Simulation summary

| formula | space group | case | functional | remark | energy of formation [eV] |
|---|---|---|---|---|---|
| RbPd2F5 | Imma, #74 | neutral missing Pd atom (VPd) (4-fold site), supercell size: 32 atoms, reference: pure elements | PET-MAD-S 1.6 (machine-learned potential) | - | -0.11 |
| Ta2NbWCo8 | P3m1 | neutral Ta vacancy (next to 12 Co, 3 Ta and 1 W), 36-atom cell, from the pure elements | r2SCAN+rVV10 | doubtful: it includes the strain energy of another functional's geometry | 2.84 |
| Ti5NbC2N4 | P3m1, #156 | neutral missing N atom (VN) (site 4 of 4), supercell size: 48 atoms, reference: pure elements | PET-OMat-S (machine-learned potential) | - | 2.65 |
| AlPSSe3 | P1, #1 | neutral missing S atom (VS), supercell size: 36 atoms, reference: pure elements | HSE06 | - | 1.77 |
| Mg3La4 | Cmmm, #65 | neutral missing La atom (VLa) (14-fold site), supercell size: 28 atoms, chemical potential limit: Mg-rich | rMS-RPBEl | doubtful: it includes the strain energy of another functional's geometry | 1.09 |
| ZnInNO | Pca21, #29 | neutral missing In atom (VIn), supercell size: 32 atoms, reference: pure elements | HSE06 | doubtful: it includes the strain energy of another functional's geometry | 5.96 |
| Al7P4As2Sb | R3m, #160 | neutral As on the Al site (AsAl) (site 7 of 7), supercell size: 56 atoms, reference: pure elements | PET-OMat-S (machine-learned potential) | - | 2.22 |
| Ti2NbRh3 | P4/mmm, #123 | neutral Rh on the Ti site (RhTi), supercell size: 24 atoms, reference: pure elements | r2SCAN+SOC | doubtful: it includes the strain energy of another functional's geometry | 1.06 |